Relaxed structures from a DFT study of C on Ga's site at the As core of the Frank partial of vacancy type in GaAs (F-43m)

They can include metastable forms and reference structures, such as a clean host or a free molecule. Learned potentials proposed many of the starting structures, and made any amorphous part.

The defect in the dipole's cell (As308CGa307, charge +1), relaxed in r2SCAN:
616
Lattice="21.3215 -21.2769 -1.8854 20.0624 21.2769 1.9412 0 0 16.0337" pbc="T T T"
As 23.965 -11.871 0.049
Ga 26.281 -11.036 0.028
As 26.286 -8.58 0.033
Ga 28.536 -7.622 0.009
As 33.073 -7.481 0.035
Ga 7.865 -6.641 0.043
As 28.512 -5.214 0.023
Ga 24.006 -4.541 0.041
As 7.914 -4.17 0.031
Ga 30.558 -3.893 0.036
Ga 10.277 -3.627 -0.034
Ga 3.353 -2.957 0.03
As 24.101 -2.107 0.039
Ga 29.548 -1.706 0.035
Ga 26.367 -1.227 0.023
As 3.501 -0.469 0.041
As 37.71 -0.36 0.049
As 19.108 -18.344 0.09
Ga 21.496 -17.578 0.092
As 21.584 -15.114 0.071
Ga 23.94 -14.334 0.058
Ga 16.945 -14.102 0.076
As 16.999 -11.636 0.069
Ga 19.343 -10.943 0.063
Ga 12.43 -10.406 0.076
As 19.375 -8.492 0.06
As 12.446 -7.95 0.087
Ga 21.697 -7.75 0.051
Ga 14.814 -7.392 0.056
Ga 35.275 -6.276 0.054
As 21.705 -5.304 0.052
As 14.847 -4.958 0.056
Ga 17.189 -4.319 0.063
As 35.282 -3.748 0.052
Ga 37.64 -2.857 0.056
As 17.242 -1.896 0.089
Ga 19.56 -1.17 0.069
Ga 12.693 -0.624 0.095
Ga 14.885 2.176 0.296
As 12.55 1.7 0.896
Ga 9.499 7.527 1.805
As 7.363 6.196 1.939
As 9.538 9.99 1.883
Ga 11.684 11.308 1.916
Ga 27.46 -14.28 2.035
As 27.468 -11.783 2.04
Ga 29.684 -10.636 2.011
As 29.761 -8.174 2.03
Ga 25.146 -7.764 2.04
Ga 31.896 -6.803 2.041
As 25.148 -5.314 2.042
Ga 27.41 -4.393 2.027
As 31.891 -4.293 2.041
As 4.511 -3.827 2.031
Ga 6.902 -3.158 2.033
Ga 34.056 -2.946 2.048
As 27.73 -1.962 2.031
Ga 22.997 -1.248 2.049
As 7.188 -0.636 2.022
As 34.064 -0.315 2.041
Ga 4.821 0.323 2.017
Ga 31.872 0.988 2.03
As 22.985 1.18 2.045
Ga 25.295 1.952 2.034
As 4.986 2.825 2.003
As 32.154 3.472 2.022
Ga 7.388 3.631 2.004
Ga 34.54 4.027 2.023
As 25.294 4.359 2.025
As 18.546 4.522 2.045
Ga 27.642 4.925 2.021
Ga 20.836 5.309 2.026
As 34.651 6.515 2.012
As 14.112 7.36 1.973
As 27.724 7.358 2.006
As 20.851 7.746 1.997
Ga 30.103 7.862 2.008
Ga 16.351 8.506 1.979
Ga 23.168 8.483 1.999
As 30.124 10.32 1.999
As 23.19 10.925 1.984
As 16.286 10.962 1.958
Ga 25.531 11.606 1.99
Ga 18.601 11.835 1.969
As 25.563 14.054 1.978
As 18.629 14.298 1.958
Ga 20.972 15.094 1.967
As 21.043 17.557 1.959
As 22.69 -18.403 2.099
Ga 17.937 -17.493 2.093
As 25.122 -15.143 2.065
As 18.062 -15.013 2.08
Ga 20.422 -14.274 2.076
As 20.476 -11.81 2.067
As 13.546 -11.338 2.07
Ga 22.811 -11.041 2.056
Ga 15.898 -10.717 2.073
As 22.837 -8.583 2.053
As 15.921 -8.265 2.073
As 8.958 -7.568 2.054
Ga 18.266 -7.615 2.066
Ga 11.308 -6.97 2.062
As 18.29 -5.175 2.07
As 11.324 -4.484 2.067
Ga 20.606 -4.451 2.06
Ga 13.733 -4.129 2.064
As 20.689 -2.013 2.062
As 13.707 -1.733 2.074
Ga 16.079 -1.078 2.082
Ga 38.952 0.452 2.051
As 16.257 1.317 2.085
Ga 18.525 2.092 2.059
C 14.039 5.335 2.16
As 11.962 4.801 2.439
As 12.731 1.457 3.38
As 10.939 6.823 3.643
As 15.027 4.637 3.826
Ga 14.996 2.184 3.946
Ga 12.935 8.234 3.914
As 12.924 10.666 3.897
As 15.154 14.237 3.943
As 17.505 17.593 3.949
As 19.972 20.877 3.947
Ga 26.27 -11.035 4.045
As 26.279 -8.578 4.047
As 12.448 -7.939 4.044
Ga 28.514 -7.591 4.026
As 33.087 -7.504 4.033
As 28.499 -5.192 4.038
Ga 30.556 -3.89 4.043
As 35.283 -3.748 4.049
Ga 3.359 -2.952 4.027
Ga 29.547 -1.704 4.019
Ga 26.372 -1.234 4.047
As 3.509 -0.468 3.997
Ga 1.167 0.4 3.993
As 30.531 0.496 4.04
Ga 35.358 0.509 4.037
As 26.395 1.148 4.048
Ga 21.858 2.019 4.049
As 8.626 2.672 4.005
As 35.616 3.042 4.032
Ga 3.762 3.656 3.991
As 28.731 4.115 4.046
As 21.905 4.454 4.041
Ga 31.12 4.476 4.039
Ga 24.217 5.193 4.047
Ga 17.378 5.374 3.986
As 31.21 6.934 4.018
Ga 33.574 7.478 4.019
As 24.273 7.622 4.004
As 17.461 7.792 4.01
Ga 26.614 8.275 3.989
Ga 19.76 8.598 4.005
As 26.642 10.709 3.988
As 19.754 11.04 3.981
Ga 29.017 11.248 4
Ga 15.144 11.763 3.955
Ga 22.082 11.803 3.985
As 22.124 14.258 3.974
Ga 24.478 14.974 3.983
Ga 17.47 15.125 3.957
Ga 19.874 18.399 3.957
As 19.111 -18.345 4.1
Ga 21.499 -17.581 4.104
As 21.582 -15.116 4.083
Ga 23.937 -14.338 4.072
Ga 16.943 -14.108 4.082
As 23.958 -11.873 4.063
As 17 -11.641 4.074
Ga 19.344 -10.945 4.072
Ga 12.436 -10.395 4.059
As 19.376 -8.493 4.07
Ga 21.7 -7.752 4.06
Ga 14.813 -7.373 4.084
Ga 7.858 -6.639 4.058
Ga 35.278 -6.277 4.057
As 21.709 -5.306 4.062
As 14.838 -4.935 4.094
Ga 24.011 -4.544 4.05
Ga 17.185 -4.318 4.078
As 7.9 -4.163 4.06
Ga 37.64 -2.855 4.063
As 24.105 -2.11 4.056
As 17.244 -1.895 4.066
Ga 19.56 -1.164 4.055
Ga 12.704 -0.825 4.138
As 37.71 -0.358 4.053
Ga 8.285 0.147 4.132
As 19.556 1.268 4.091
Ga 10.267 -3.651 4.172
Ga 11.134 3.148 4.201
As 10.352 -1.23 4.814
Ga 28.61 1.825 4.803
Ga 9.593 7.319 5.79
As 9.608 9.861 5.822
As 7.371 6.159 5.89
Ga 11.707 11.269 5.911
Ga 27.502 -14.304 6.041
As 27.49 -11.801 6.033
Ga 29.721 -10.678 5.955
As 29.777 -8.201 6
Ga 31.901 -6.807 6.032
Ga 27.411 -4.386 6.049
As 31.894 -4.292 6.043
As 4.477 -3.84 6.04
As 34.125 -0.345 6.049
Ga 4.677 0.349 6.023
Ga 31.932 0.867 6.041
Ga 25.218 1.911 6.042
As 4.981 2.83 5.987
As 32.149 3.408 6.032
Ga 7.414 3.618 5.995
Ga 34.524 4.017 6.036
As 25.334 4.34 6.033
As 18.436 4.547 6.034
Ga 13.87 5.125 6.007
Ga 27.667 5.059 6.029
Ga 20.761 5.299 6.021
As 34.648 6.506 6.026
As 27.709 7.457 6.014
As 14.013 7.555 5.968
As 20.859 7.738 6.006
Ga 30.106 7.881 6.016
Ga 16.27 8.533 6.002
Ga 23.174 8.482 6.007
As 30.132 10.335 6.008
As 23.189 10.923 5.992
As 16.292 10.988 5.971
Ga 25.534 11.586 5.998
Ga 18.602 11.852 5.982
As 25.562 14.04 5.99
As 18.633 14.311 5.967
Ga 20.975 15.101 5.974
As 21.048 17.563 5.963
As 22.704 -18.402 6.109
Ga 17.937 -17.492 6.102
As 25.145 -15.144 6.068
As 18.06 -15.011 6.089
Ga 20.418 -14.273 6.085
As 20.474 -11.808 6.078
As 13.536 -11.318 6.077
Ga 22.808 -11.038 6.067
Ga 15.896 -10.73 6.079
As 22.837 -8.58 6.066
As 15.923 -8.285 6.076
Ga 25.146 -7.759 6.054
As 8.973 -7.573 6.06
Ga 18.264 -7.62 6.076
Ga 11.358 -7.093 6.075
As 25.149 -5.309 6.057
As 18.287 -5.182 6.079
As 11.412 -4.663 6.082
Ga 20.601 -4.454 6.066
Ga 13.748 -4.014 6.1
Ga 6.844 -3.152 6.056
Ga 34.072 -2.962 6.054
As 20.657 -2.019 6.069
As 27.749 -1.958 6.051
As 13.858 -1.567 6.146
Ga 22.971 -1.257 6.057
Ga 16.188 -0.977 6.057
As 6.942 -0.612 6.063
Ga 38.961 0.451 6.058
As 22.937 1.171 6.053
As 16.014 1.448 6.081
Ga 18.37 2.121 6.067
As 12.128 3.464 6.367
As 10.383 -1.189 7.34
Ga 28.609 1.825 7.277
As 10.72 6.859 7.852
As 12.88 10.661 7.943
Ga 26.288 -11.038 8.044
As 26.292 -8.582 8.049
Ga 28.544 -7.625 8.025
As 28.517 -5.217 8.04
As 7.915 -4.165 8.043
Ga 10.279 -3.62 7.984
Ga 3.359 -2.95 8.045
Ga 26.366 -1.228 8.042
Ga 8.34 0.209 7.958
Ga 1.167 0.402 8.032
As 30.53 0.493 8.04
As 26.393 1.153 8.038
As 19.548 1.273 8.045
As 8.6 2.827 8.035
As 35.617 3.039 8.039
Ga 3.785 3.656 7.995
As 28.727 4.12 8.018
As 21.886 4.459 8.026
Ga 31.118 4.477 8.021
Ga 24.201 5.192 8.01
As 31.209 6.936 8.019
Ga 33.57 7.492 8.024
As 24.268 7.622 8.017
As 17.458 7.785 7.995
Ga 12.832 8.207 7.965
Ga 26.609 8.272 8.035
Ga 19.75 8.593 8
As 26.638 10.706 8.013
As 19.756 11.038 7.987
Ga 29.011 11.247 8.01
Ga 15.115 11.76 7.966
Ga 22.081 11.799 7.993
As 15.146 14.242 7.955
As 22.117 14.253 7.982
Ga 24.466 14.966 7.987
Ga 17.467 15.13 7.967
As 17.508 17.6 7.957
Ga 19.882 18.405 7.965
As 19.998 20.883 7.955
As 19.112 -18.344 8.107
Ga 21.502 -17.578 8.108
As 21.586 -15.115 8.086
Ga 23.943 -14.335 8.071
Ga 16.946 -14.102 8.093
As 23.97 -11.872 8.065
As 17 -11.636 8.087
Ga 19.343 -10.941 8.082
Ga 12.429 -10.405 8.093
As 19.374 -8.488 8.082
As 12.446 -7.948 8.105
Ga 21.697 -7.747 8.07
As 33.073 -7.464 8.053
Ga 14.814 -7.389 8.075
Ga 7.866 -6.637 8.058
Ga 35.276 -6.266 8.072
As 21.704 -5.301 8.072
As 14.847 -4.956 8.077
Ga 24.006 -4.539 8.06
Ga 17.183 -4.296 8.074
Ga 30.567 -3.903 8.056
As 35.282 -3.742 8.069
Ga 37.641 -2.853 8.074
As 24.098 -2.105 8.06
As 17.227 -1.867 8.086
Ga 29.556 -1.714 8.054
Ga 19.55 -1.16 8.081
Ga 12.698 -0.598 8.11
As 3.507 -0.465 8.052
As 37.712 -0.357 8.066
Ga 35.359 0.506 8.062
Ga 21.85 2.024 8.052
As 15.101 4.542 8.077
Ga 17.376 5.357 8.081
Ga 14.945 2.141 8.22
Ga 10.734 4.351 8.159
As 12.598 1.736 8.878
Ga 9.47 7.567 9.803
As 9.536 10.022 9.893
Ga 11.685 11.331 9.936
Ga 27.454 -14.286 10.045
Ga 29.689 -10.631 10.035
Ga 27.413 -4.397 10.045
As 4.508 -3.83 10.048
Ga 6.897 -3.164 10.048
As 27.731 -1.965 10.047
As 7.178 -0.648 10.035
Ga 4.818 0.321 10.034
Ga 31.873 0.986 10.047
As 4.979 2.822 10.022
As 32.154 3.471 10.039
Ga 7.383 3.613 10.025
Ga 34.54 4.027 10.04
As 25.273 4.362 10.041
Ga 27.627 4.926 10.038
Ga 20.815 5.309 10.046
As 7.361 6.187 9.951
As 34.651 6.515 10.029
As 27.721 7.359 10.024
As 14.107 7.656 9.954
As 20.847 7.747 10.016
Ga 30.101 7.861 10.025
Ga 23.162 8.484 10.017
Ga 16.347 8.594 9.989
As 30.123 10.32 10.016
As 23.19 10.927 10.002
As 16.314 11.031 9.973
Ga 25.53 11.607 10.007
Ga 18.619 11.873 9.985
As 25.564 14.055 9.995
As 18.641 14.326 9.975
Ga 20.982 15.11 9.984
As 21.05 17.569 9.975
As 22.69 -18.406 10.119
Ga 17.94 -17.493 10.11
As 25.118 -15.145 10.081
As 18.064 -15.013 10.096
Ga 20.425 -14.275 10.092
As 20.478 -11.81 10.083
As 27.474 -11.786 10.057
As 13.547 -11.336 10.087
Ga 22.813 -11.041 10.071
Ga 15.898 -10.714 10.09
As 22.839 -8.583 10.069
As 15.921 -8.262 10.09
As 29.763 -8.172 10.053
Ga 25.149 -7.765 10.056
As 8.958 -7.565 10.07
Ga 18.262 -7.599 10.083
Ga 11.308 -6.966 10.079
Ga 31.905 -6.817 10.075
As 25.15 -5.315 10.059
As 18.282 -5.154 10.087
As 11.324 -4.48 10.084
Ga 20.601 -4.441 10.077
As 31.896 -4.303 10.067
Ga 13.731 -4.114 10.081
Ga 34.057 -2.95 10.07
As 20.675 -2.002 10.08
As 13.705 -1.718 10.088
Ga 22.985 -1.24 10.066
Ga 16.077 -1.055 10.097
As 34.065 -0.317 10.059
Ga 38.954 0.452 10.068
As 22.97 1.189 10.063
As 16.243 1.34 10.104
Ga 25.284 1.954 10.05
Ga 18.515 2.102 10.079
As 18.525 4.53 10.063
Ga 14 5.267 10.147
As 11.579 4.746 10.545
As 12.745 1.497 11.382
As 10.85 6.876 11.676
Ga 12.889 8.277 11.92
As 12.894 10.704 11.948
Ga 3.357 -2.956 12.045
Ga 29.547 -1.705 12.037
As 3.508 -0.471 12.015
Ga 1.166 0.398 12.012
Ga 15.031 2.133 12.048
As 35.618 3.042 12.048
Ga 3.763 3.654 12.013
As 31.21 6.935 12.034
Ga 33.575 7.479 12.036
As 24.269 7.622 12.022
As 17.443 7.782 12.01
Ga 26.611 8.275 12.007
Ga 19.739 8.594 12.02
As 26.641 10.71 12.005
As 19.752 11.039 11.996
Ga 29.016 11.25 12.017
Ga 15.132 11.771 11.973
Ga 22.08 11.801 12.003
As 15.151 14.245 11.965
As 22.123 14.257 11.991
Ga 24.476 14.973 12
Ga 17.469 15.13 11.976
As 17.506 17.598 11.967
Ga 19.875 18.402 11.974
As 19.975 20.879 11.963
As 19.11 -18.346 12.118
Ga 21.498 -17.582 12.122
As 21.582 -15.118 12.101
Ga 23.937 -14.339 12.09
Ga 16.944 -14.108 12.098
As 23.959 -11.874 12.079
As 17 -11.641 12.09
Ga 26.271 -11.037 12.06
Ga 19.344 -10.942 12.086
Ga 12.437 -10.392 12.076
As 26.28 -8.579 12.064
As 19.375 -8.489 12.082
As 12.449 -7.936 12.06
Ga 21.699 -7.749 12.074
Ga 28.516 -7.594 12.051
As 33.089 -7.518 12.081
Ga 14.812 -7.367 12.1
Ga 7.858 -6.636 12.075
Ga 35.277 -6.283 12.084
As 21.707 -5.303 12.075
As 28.501 -5.195 12.059
As 14.837 -4.927 12.109
Ga 24.01 -4.541 12.064
Ga 17.179 -4.293 12.1
As 7.9 -4.161 12.078
Ga 30.556 -3.89 12.062
As 35.283 -3.753 12.072
Ga 37.64 -2.857 12.083
As 24.1 -2.107 12.067
As 17.225 -1.863 12.102
Ga 19.547 -1.153 12.078
Ga 26.369 -1.233 12.06
Ga 12.703 -0.788 12.143
As 37.711 -0.36 12.071
As 30.531 0.495 12.056
Ga 35.359 0.508 12.054
As 26.393 1.149 12.061
As 19.54 1.279 12.118
Ga 21.844 2.027 12.073
As 8.562 2.616 12.057
As 28.728 4.116 12.057
As 15.162 4.522 12.148
As 21.878 4.461 12.073
Ga 31.118 4.476 12.053
Ga 24.196 5.193 12.069
Ga 17.423 5.352 12.07
Ga 10.268 -3.645 12.189
Ga 8.25 0.112 12.161
Ga 11.03 3.084 12.238
As 10.352 -1.224 12.828
Ga 28.609 1.826 12.815
Ga 9.544 7.323 13.789
As 7.342 6.151 13.913
As 9.599 9.86 13.856
Ga 29.716 -10.686 13.984
As 29.776 -8.207 14.028
Ga 4.67 0.342 14.047
As 4.973 2.824 14.019
As 32.15 3.409 14.046
Ga 7.402 3.611 14.037
As 25.335 4.34 14.044
Ga 27.667 5.06 14.041
As 34.649 6.507 14.042
As 13.995 7.536 13.959
As 27.71 7.458 14.03
As 20.854 7.736 14.02
Ga 30.107 7.883 14.032
Ga 16.255 8.523 13.998
Ga 23.171 8.481 14.024
As 30.132 10.337 14.024
As 23.188 10.922 14.01
As 16.285 10.979 13.983
Ga 11.708 11.249 13.978
Ga 25.533 11.585 14.015
Ga 18.596 11.846 13.994
As 25.562 14.039 14.007
As 18.629 14.306 13.983
Ga 20.972 15.098 13.99
As 21.046 17.56 13.98
As 22.698 -18.404 14.13
Ga 17.935 -17.492 14.118
As 25.14 -15.145 14.091
As 18.059 -15.011 14.106
Ga 20.418 -14.273 14.101
Ga 27.493 -14.301 14.063
As 20.473 -11.808 14.092
As 27.483 -11.801 14.053
As 13.536 -11.317 14.093
Ga 22.807 -11.038 14.082
Ga 15.897 -10.73 14.094
As 22.835 -8.58 14.079
As 15.923 -8.284 14.091
Ga 25.144 -7.759 14.068
As 8.973 -7.572 14.077
Ga 18.264 -7.619 14.089
Ga 11.359 -7.093 14.092
Ga 31.894 -6.802 14.06
As 25.147 -5.309 14.07
As 18.286 -5.181 14.09
As 11.411 -4.663 14.097
Ga 20.601 -4.454 14.081
Ga 27.408 -4.384 14.064
As 31.891 -4.289 14.065
Ga 13.745 -4.008 14.114
As 4.471 -3.846 14.058
Ga 6.839 -3.163 14.081
Ga 34.071 -2.962 14.074
As 20.656 -2.019 14.083
As 27.746 -1.956 14.062
Ga 22.97 -1.257 14.072
Ga 16.185 -0.976 14.135
As 6.931 -0.628 14.101
As 34.124 -0.345 14.066
Ga 38.96 0.449 14.076
Ga 31.932 0.868 14.056
As 22.938 1.17 14.066
Ga 25.219 1.911 14.056
Ga 18.364 2.122 14.111
Ga 34.525 4.018 14.05
As 18.433 4.548 14.134
Ga 20.759 5.298 14.087
As 13.851 -1.559 14.154
As 16.008 1.448 14.198
Ga 13.864 5.11 14.156
As 12.158 3.39 14.356
Ga 28.61 1.827 15.289
As 10.378 -1.196 15.354
As 10.681 6.822 15.847
Ga 8.349 0.215 15.98
Ga 3.776 3.656 16.018
As 28.731 4.122 16.029
Ga 31.121 4.477 16.035
Ga 24.224 5.191 16.031
As 31.21 6.936 16.035
Ga 33.571 7.492 16.04
As 24.271 7.621 16.032
As 17.453 7.782 15.997
Ga 12.84 8.082 15.993
Ga 19.754 8.588 16.015
As 12.902 10.568 16.001
As 26.64 10.707 16.03
As 19.749 11.031 16
Ga 29.012 11.248 16.027
Ga 15.113 11.728 15.987
Ga 22.077 11.794 16.01
As 15.144 14.218 15.978
As 22.112 14.247 15.998
Ga 24.462 14.96 16.005
Ga 17.463 15.117 15.986
As 17.505 17.59 15.975
Ga 19.879 18.399 15.983
As 19.997 20.878 15.973
Ga 1.163 0.399 16.051
As 30.53 0.496 16.055
Ga 35.358 0.507 16.078
As 26.396 1.153 16.051
As 19.563 1.262 16.068
Ga 21.863 2.017 16.073
As 8.639 2.847 16.07
As 35.616 3.04 16.055
Ga 10.829 4.346 16.119
As 21.916 4.451 16.057
Ga 26.612 8.273 16.051
Ga 17.313 5.369 16.172
As 14.936 4.637 16.434
